First-principles data

formula  system  functional  remark  gain in potential energy (at 10.52 fs) [eV]  gain in potential energy (at 22.73 fs) [eV]  gain in potential energy (at 36.5 fs) [eV]  gain in potential energy (at 49.27 fs) [eV]  gain in potential energy (at 67.8 fs) [eV]  gain in potential energy (at 89.2 fs) [eV]
m-HfO2(-111) surface, modified from bare by replacing O with 2 Cl (3.1 nm⁻²)  recoil ejection of Hf from the surface, Hf kicked along the outward surface normal with 21.91 eV, bonded by 4 Hf-O and 2 Hf-Cl bonds, 2.33 Å beneath the topmost atom, 1.31 nm² supercell, T = 0 K, single trajectory  r2SCAN molecular dynamics  may be off, as the trajectory didn't conserve energy well  1.92  4.86  6.67  8.10  10.11  13.42